Computed values

According to r²SCAN+SOC, the (110) surface of Zr5Rh4Cu (space group P4/mmm) (7.0 Å film) has a calculated VBM–CBM gap of 0.00 eV.

At the r²SCAN+SOC level, the (110) surface of TiTa2NbC4 (space group P4/mmm) (8.8 Å film) shows a calculated VBM–CBM gap of 0.00 eV.

At the r²SCAN+SOC level, the (111) surface of Zr2Ir6B (space group Fm-3m) (18.6 Å film) shows a calculated VBM–CBM gap of 0.00 eV.

At the HSE level, the (100) surface of NbIr (space group Pmma) (13.7 Å film) shows a calculated VBM–CBM gap of 0.00 eV. As measured, bulk NbIr (phase not stated) has a band gap of 0 eV (a metal, no gap).